Simulation summary

## LaCo2SbAs in P4/nmm
r2SCAN results
ρλ product along the least favorable axis: 64.1 ×10⁻¹⁶ Ω m²
transport spin polarization: 26 %

## Pt2IrSe6 in C2/m
r2SCAN+rVV10 results
color coordinate L*: 70
CIELAB red-green coordinate a*: 0.00
CIE b*: 0.00
CIELAB chroma: 0.00

## La2CuScTe5 in Cmc21
r2SCAN+rVV10 results
mean Bader basin volume V_Bader of La: 23.0 Å^3
mean Bader basin volume V_Bader of Cu: 15.6 Å^3
mean Bader basin volume V_Bader of Sc: 11.8 Å^3
mean Bader basin volume V_Bader of Te: 37.5 Å^3

## BaReO4Cl in Pmn21
r2SCAN shifted to the HSE06 gap results
static refractive index n(0): 1.91
high-frequency dielectric constant: 3.64
index of refraction n for 589 nm light: 1.95
zero-frequency electronic birefringence Δn(0): 0.012
Δn(589 nm): 0.014
Abbe coefficient: 32

## PtCr2O6 in Pnnm
r2SCAN+U results
magnetisation μ_0M: 0.50 T
spin polarization at E_F: 100 %

## NaPrCu2F8 in I422
r2SCAN results
E_f: -2.9 eV per atom

## YCu6O8Cl in Fm-3m
r2SCAN results
interband part of Im ε(ω) at a photon energy of 0.5 eV: 14
interband part of Im ε(ω) at a photon energy of 0.75 eV: 11
interband part of Im ε(ω) at a photon energy of 1 eV: 6.4
interband part of Im ε(ω) at a photon energy of 1.25 eV: 3.5
interband part of Im ε(ω) at a photon energy of 1.5 eV: 4.7
interband part of Im ε(ω) at a photon energy of 2 eV: 5.5

## Nb12NiAl3 in Pmmm
r2SCAN results
⟨q_Bader⟩(Nb): 0.16 e
⟨q_Bader⟩(Ni): -1.14 e
⟨q_Bader⟩(Al): -0.25 e

## HoTaO4 in P2/c
r2SCAN results
second-order elastic constant C46: -3.8 GPa

## GdOsIrSi2 in I-4m2
r2SCAN results
⟨q_Bader⟩(Gd): 1.68 e
⟨q_Bader⟩(Os): -1.50 e
⟨q_Bader⟩(Ir): -1.68 e
⟨q_Bader⟩(Si): 0.75 e

## Chevrel-phase MgMo3Se4 in P-1
HSE06 results
calculated minimum direct energy gap: 2.05 eV
calculated band gap in the presence of spin-orbit coupling: 1.91 eV

## K3Li2NbF9 in P-3m1
r2SCAN results
magnetisation μ_0M: 0.057 T